Simulation summary

| Compound | Space group | System | Method | Remark | Result |
|---|---|---|---|---|---|
| AlTe | C2/m, no. 12 | - | rVV10 | doubtful: it relaxed to a cell whose proportions differ from the given one's by over 8% | B_0 26 GPa |
| ScGe2BiTe5 | R3m, no. 160 | Al replacing Ge (site 1 of 2), 25% Al-doped | rev-vdW-DF2 | - | density of states within about 0.4 eV of the Fermi energy 0.312 states/eV per atom |
| InAl2P2Sb(11-20) | P3m1, no. 156 | film thickness 6.1 Å | HSE12 | - | calculated electronic band gap 0.90 eV |
| In7GaSe8 | P3m1, no. 156 | - | HSE06+D3(BJ) | - | calculated largest gap near E_F 1.103 eV; calculated gap between the highest occupied and lowest unoccupied levels 1.103 eV |
| BeCu2GeSe4 | I-42m | As substituting for Se, 1 in 16 | PBEsol+D3(BJ) | - | density of states within about 0.4 eV of the Fermi energy 0.266 states/eV per atom |
| PbSn5Se2S4 | C2 | - | r²SCAN | - | calculated electronic band gap 0.00 eV |
| Sn4S3Se2Te3 | P3m1, no. 156 | neutral Se vacancy (site 2 of 2), supercell size: 36 atoms, reference: pure elements | LDA | doubtful: it includes the strain energy of another functional's geometry | E_form 0.58 eV |
| Co4PtNi8(100) | C2/m, no. 12 | film thickness 7.8 Å | HSE12s | doubtful: the cells may be in different spin or electronic states, so their differences needn't come from the stated change | magnetization M 1.32 μB per atom |